Calculated properties

crystal & system & functional & remark & result \\
\hline
Si & interstitial rhenium atom, charge 0, spin 1/2, about D2 symmetry, nucleus: Si with 4 Si at 2.35 to 2.39 Å and 1 Re at 2.72 Å, 2.72 Å from the atom with the most spin, mean of 2 alike, the lower in isotropic coupling's size of 2 such & DD-PBE0 on HSE06 geometries & sensitive to the k-mesh; rough, as it's sensitive to the k-mesh; the isotropic part lacks core polarization & isotropic ²⁹Si hyperfine parameter A$_{iso}$ 8.72 MHz; axial component b of the ²⁹Si hyperfine tensor (A∥ = a + 2b) -0.36 MHz \\
a free-standing (001) film of 6 cation layers cut from monoclinic (P21/c) Hf0.5Zr0.5O2 & Hf and Zr in alternate planes, with 2 HCl taken up on each face per 27 Å² cell & LDA on r2SCAN+rVV10 geometries & not checked against measurements; sensitive to the arrangement of H & vacuum-level difference ΔE$_{vac}$ between the two sides (absolute value) 0.15 eV \\
SiCl$_3$N(C(CH$_3$)(NCH(CH$_3$)$_2$))(CH(CH$_3$)$_2$) on a NiSi(111) surface with Ni and Si atoms in its terminating layer & - & rev-vdW-DF2 & this method missed its lab check; a lower, chelated state may have been missed & adsorption energy, with more negative values meaning stronger binding -1.03 eV; formation energy referenced to gas-phase CH$_4$, NH$_3$, SiH$_4$, HCl and H$_2$ 2.69 eV \\
zinc-blende Ge$_{0.5}$Si$_{0.5}$ & interstitial palladium atom, under the most favourable growth conditions for the dopant, Δμ_Pd = -1.02 eV relative to the elemental phase & r2SCAN with HSE06 band edges & a lower state may be missing; the defect may not keep this charge in a larger cell; not checked against measurements & formation energy at the VBM for charge state +2 2.31 eV; formation energy at the VBM for charge state +1 2.10 eV \\